First-principles data

compound  symmetry  case  functional  remark  result
Y2RuNi  P4/mmm  -  r²SCAN  -  density of states within about 0.4 eV of the Fermi energy 0.445 states/eV per atom
tetragonal NbAlC  P4/nmm, #129  -  r²SCAN+D3(BJ)-ATM  -  density of states within about 0.4 eV of the Fermi energy 0.445 states/eV per atom
rhombohedral Ag2Ga3Al6  R-3m, #166  neutral Ga antisite on the Ag site, 44-atom cell  r²SCAN  -  density of states within about 0.4 eV of the Fermi energy 0.316 states/eV per atom
tetragonal Zr2PtNi3Si4  P-4m2, #115  neutral Zr antisite on the Ni site (5-fold site), 40-atom cell  MS-B86bl  -  density of states within about 0.4 eV of the Fermi energy 0.512 states/eV per atom
Ca2CoNiN2  P42/mnm  P substituting for N, 1 in 8  BEEF-vdW  -  density of states within about 0.4 eV of the Fermi energy 0.523 states/eV per atom; DOS spin polarization near EF 1.47 %; total magnetic moment per cell 3.367 μ_B; largest atomic spin magnetic moment 1.228 μ_B
monoclinic IrInO4  P21/c, #14  N dopant on an O site (next to 2 In and 1 Ir), 1 in 16  r²SCAN+rVV10  -  density of states within about 0.4 eV of the Fermi energy 0.488 states/eV per atom
monoclinic La5Tl3  C2/c, #15  -  GGA-PBEsol  -  density of states within about 0.4 eV of the Fermi energy 1.182 states/eV per atom
Mo2As2P  Imm2  -  OFR2  -  density of states within about 0.4 eV of the Fermi energy 0.267 states/eV per atom
MgLa3In12  P4/mmm  Sr substituting for La (site 1 of 2), 1 in 6  r²SCAN  -  density of states within about 0.4 eV of the Fermi energy 0.418 states/eV per atom
tetragonal In2ScAg2Pd  I4/mmm, #139  -  GGA-PBEsol  -  density of states within about 0.4 eV of the Fermi energy 0.302 states/eV per atom; enthalpy of mixing ΔH_mix from the P4/mmm end members In2ScPd3 and In2ScAg3 -15.84 meV atom⁻¹
MnFe6Pt3Ni4  P4mm  Co substituting for Fe (site 4 of 6), 16.7% Co  r²SCAN+SOC  -  density of states within about 0.4 eV of the Fermi energy 0.717 states/eV per atom; total magnetic moment per cell 24.9 μ_B; largest atomic spin magnetic moment 3.687 μ_B; largest orbital moment magnitude on any atom 0.078 μ_B
hexagonal HfZrTiN3  P-6m2, #187  Ta dopant on a Hf site (site 1 of 2), 1 in 8  LDA  -  density of states within about 0.4 eV of the Fermi energy 0.305 states/eV per atom
tetragonal TiAl2  I41/amd, #141  Pd dopant on a Ti site, 1 in 8  HSE  -  density of states within about 0.4 eV of the Fermi energy 0.322 states/eV per atom
HfRuPtSi2  I-4m2  -  r²SCAN  -  density of states within about 0.4 eV of the Fermi energy 0.338 states/eV per atom
tetragonal Ca3Ni4Si4N3  I4/mmm, #139  Al dopant on a Si site (site 1 of 2), 12.5% Al  LDA  -  density of states within about 0.4 eV of the Fermi energy 0.269 states/eV per atom
ZrNbTe4  P-3m1  -  BEEF-vdW  -  density of states within about 0.4 eV of the Fermi energy 0.525 states/eV per atom
Ti2MoP2  P4/mbm  -  WC  -  density of states within about 0.4 eV of the Fermi energy 0.620 states/eV per atom
tetragonal AuCu2GaTe4  I-42m, #121  neutral Au self-interstitial, 32-atom cell  r²SCAN  -  density of states within about 0.4 eV of the Fermi energy 0.464 states/eV per atom
trigonal Zr6PdSn2  P31m, #157  Bi dopant on a Sn site, 1 in 6  HISS  -  density of states within about 0.4 eV of the Fermi energy 0.611 states/eV per atom
TiWCo8Al2  P3m1  neutral Co-on-Al antisite (next to 3 Al, 12 Co and 1 Ti), 36-atom cell  r²SCAN  -  density of states within about 0.4 eV of the Fermi energy 0.953 states/eV per atom; DOS spin polarization near EF -40.15 %; total magnetic moment per cell 41.01 μ_B; largest atomic spin magnetic moment 1.923 μ_B
triclinic Pt4SSe4Te3  P1, #1  P dopant on a Se site (site 4 of 4), 1 in 8  rVV10  doubtful: the average over energy may be far from the value at the Fermi level itself, and can even change the other way  density of states within about 0.4 eV of the Fermi energy 0.333 states/eV per atom
tetragonal MgLaPtGe2  I-4m2, #119  Au dopant on a Pt site, 1 in 5  GGA-PBEsol  -  density of states within about 0.4 eV of the Fermi energy 0.248 states/eV per atom
trigonal Zr3TiSb2As2  P3m1, #156  neutral Ti antisite on the Sb site (next to 3 Ti and 3 Zr), 32-atom cell  HSE  -  density of states within about 0.4 eV of the Fermi energy 0.432 states/eV per atom
orthorhombic Nb5Ir7  Pmm2, #25  Ag dopant on an Ir site (site 5 of 5), 1 in 14  GAM  -  density of states within about 0.4 eV of the Fermi energy 0.851 states/eV per atom